Simulation summary

Formula; Space group; System; Theory; Remark; Result
Pb7S2Se5; C2/m, monoclinic; I atom occupying a S lattice site, 1 in 6; r²SCAN+SOC; doubtful: it includes the strain energy of another functional's geometry; substitution energy 0.2 eV
HBiSe2O6; -; neutral O vacancy (site 5 of 6) in a sheet, 30-atom cell; HISS; doubtful; electron affinity 2.0 eV
ScGaAl2N4; Pm; -; PET-OMat-S+D3(BJ) (machine-learned potential); -; bulk modulus 174 GPa
vacancy-ordered double perovskite Rb2ZrCl6; Fm-3m; (111) surface, 17.5 Å film; sX-LDA; doubtful: it includes the strain energy of another functional's geometry; surface energy 0.1 J/m²